HSEsol run on AlGa3SiO8 (Cm) (remark: doubtful: it includes the strain energy of another functional's geometry) finished: energy of mixing ΔE_mix (reference states: Al4SiO8 and Ga4SiO8, both in space group C2/m) = -4.260 meV atom⁻¹
optB86b-vdW run on AcLaTl2SeS3 (Pm, No. 6) finished: harmonic average of the effective mass of holes over crystal directions = 0.433 m₀
r2SCAN run on L12 Pt3In (Pm-3m, No. 221), uniaxial [111] strain of +2.25% (remark: without LO-TO splitting) finished: highest phonon wavenumber at q = 0 (without LO–TO splitting) = 180 cm-1
LDA run on CdZn2HgSeTe3 (Cm) finished: lowest zone-centre optic mode frequency (negative when imaginary) = 28.51 cm-1
PBEsol run on CdAlBiSe (R3m) finished: arithmetic mean of the Voigt and Reuss shear moduli = 18.92 GPa, E_VRH = 49.93 GPa, C11 = 75.21 GPa, C12 = 33.15 GPa, C13 = 28.28 GPa, C33 = 84.45 GPa
rVV10 run on SiH3Br (Pmn21, No. 31) (remark: without LO-TO splitting) finished: highest phonon wavenumber at q = 0 (without LO–TO splitting) = 2208 cm-1
PET-OMat-S (machine-learned potential) run on NaSbSe2 (R-3m, No. 166), (11-20) plane strained biaxially by +1.5% (remark: without LO-TO splitting) finished: highest phonon wavenumber at q = 0 (without LO–TO splitting) = 179 cm-1
HSE06 run on CaNi (P63/mmc, No. 194) finished: ΔEf = 0.0 eV/atom
r2SCAN run on Ga4AlPAs4 (R3m, No. 160) (remark: without LO-TO splitting) finished: highest phonon wavenumber at q = 0 (without LO–TO splitting) = 437 cm-1
PBEsol run on B3N2P (C222, No. 21) finished: harmonic average of the effective mass of holes over crystal directions = 0.380 m₀, arithmetic mean of the Voigt and Reuss shear moduli = 247.2 GPa, E_VRH = 567.4 GPa, Poisson's ratio (Voigt–Reuss–Hill average) = 0.148, theoretical Vickers hardness (Hv, empirical model) = 37.33 GPa
HSE06 run on BaMg2P2 (Fddd, No. 70) finished: calculated band gap Eg = 1.6 eV
SevenNet-l3i5 (machine-learned potential) run on LuSc2S4 (C2/m, No. 12) finished: arithmetic mean of the Voigt and Reuss shear moduli = 33.49 GPa, E_VRH = 84.26 GPa, frequency of the highest optical mode at Γ in the computed cell = 333.9 cm-1, energy of mixing ΔE_mix (reference states: Sc3S4 and Lu3S4, both in space group C2/m) = -0.430 meV atom⁻¹, Poisson's ratio (Voigt–Reuss–Hill average) = 0.258, polycrystalline longitudinal sound velocity = 4.846 km/s